First-principles data

| Crystal | Case | Method | Remark | Result |
|---|---|---|---|---|
| an extra Cl atom in amorphous Ti37Al27C36 | in one cell, at the most stable site, with nearby atoms Al 2.34, Ti 2.58, Al 2.62, Al 2.69 Å away, without zero-point energy | PBEsol on rescaled r2SCAN geometries | not checked against measurements; a site's energy may be too low, if the glass itself settled; a most stable site has a host atom moved to another place, and a lower one may have been missed; a learned potential made the glass | solution energy per atom at the most stable site relative to Cl2 gas -0.60 eV |
| excess fluorine atom in a-Ti35Si22N43 | in one cell, at the most stable site, with nearby atoms Ti 2.01, Ti 2.02, Si 2.32 Å away, without zero-point energy | RPBE on rescaled r2SCAN geometries | not checked against measurements; the glass itself settled at a site, which makes this unsure; a learned potential made the glass | solution energy per atom at the most stable site relative to F2 gas -3.54 eV |
| excess nitrogen atom in a-TiSi | ensemble average over cells, no zero-point contribution | PBEsol on rescaled r2SCAN geometries | not checked against measurements; a site's energy may be too low, if the glass itself settled; a learned potential made the glass | solution energy per atom at the most stable site relative to N2 gas -2.39 eV |
| an extra Cl atom in amorphous Ta4N5 | in one cell, at the most stable site, with nearby atoms Ta 2.40, Ta 2.50, N 2.52, Ta 2.52, N 2.69, N 2.72, Ta 2.82, Ta 2.95 Å away, without zero-point energy | DFT-r2SCAN | not checked against measurements; a most stable site has a host atom moved to another place, and a lower one may have been missed; a learned potential made the glass | solution energy per atom at the most stable site relative to Cl2 gas -0.42 eV |
| excess oxygen atom in a-Ti42Si8N50 | in one cell, at the most stable site, with nearby atoms Si 1.66, Ti 1.91, Ti 2.32 Å away, without zero-point energy | PBEsol on rescaled r2SCAN geometries | not checked against measurements; a learned potential made the glass | incorporation energy per atom at the most stable site (triplet O2 gas reference) -4.23 eV |
| excess oxygen atom in a-Ta36Si14N50 | in one cell, at the most stable site, with nearby atoms Ta 2.10, Ta 2.12, Ta 2.13, N 2.36, Ta 2.42 Å away, without zero-point energy | RPBE on rescaled r2SCAN geometries | not checked against measurements; the glass itself settled at a site, which makes this unsure; a cell of the glass isn't fully settled; a learned potential made the glass | incorporation energy per atom at the most stable site (triplet O2 gas reference) -3.21 eV |